reaction O3* → O2* + O* on Ru(10-15) precovered with 2.2 TMM per nm², 1.35 nm² cell, tmm: trimethylenemethane by harmonic transition-state theory on r2SCAN+rVV10//rev-vdW-DF2 (remark: the same calculation in rev-vdW-DF2 missed its lab check on clean surfaces' barriers; an adsorbed state may be short-lived; it may split as it lands; the layer has a lower arrangement that the search missed; the layer rearranges into a higher form than its reference, and a lower one may exist; the search may have missed a lower arrangement of the layer; the barrier may be far too high, as the top wasn't joined to the reactant; no saddle, as the path falls straight to the products; further bonds break past the saddle) => log10 of the forward rate constant in s⁻¹ (200 °C) 6.5, log10 of the forward rate constant in s⁻¹ (300 °C) 7.6, log10 of the forward rate constant in s⁻¹ (400 °C) 8.3
CH3OH(ads) → CH3(ads) + OH(ads) on F-covered Rh(111), initial F coverage 11.9 atoms nm⁻², surface cell area 1.01 nm² by harmonic transition-state theory on optB88-vdW//rev-vdW-DF2 (remark: the same calculation in rev-vdW-DF2 missed its lab check on clean surfaces' barriers) => log10 of the forward rate constant in s⁻¹ (200 °C) -16.8, log10 of the forward rate constant in s⁻¹ (300 °C) -11.5, log10 of the forward rate constant in s⁻¹ (400 °C) -7.8, log10 of the backward rate constant in s⁻¹ (300 °C, per site at unit coverages) -1.5, log10 of the reaction probability per collision from the gas (300 °C, if the layer doesn't block it) -16.1